{"compound": "KHg2AuCl8", "space_group": "P-1", "method": "r²SCAN+rVV10", "average K Bader charge [e]": 0.88, "average Hg Bader charge [e]": 0.89, "average Au Bader charge [e]": 0.86, "average Cl Bader charge [e]": -0.44}
{"compound": "Nb2 S7 Sb2", "space_group": "Imm2", "method": "r²SCAN+rVV10", "average Nb Bader charge [e]": 1.80, "average Sb Bader charge [e]": 1.14, "average S Bader charge [e]": -0.84}
{"compound": "Ir1 La1 Pd1 Sn2", "space_group": "P4/nmm", "method": "r²SCAN", "average La Bader charge [e]": 1.62, "average Ir Bader charge [e]": -1.07, "average Pd Bader charge [e]": -1.07, "average Sn Bader charge [e]": 0.26}
{"compound": "Nb2PTe2", "space_group": "R-3m", "method": "r²SCAN+rVV10", "average Nb Bader charge [e]": 1.31, "average P Bader charge [e]": -1.55, "average Te Bader charge [e]": -0.53}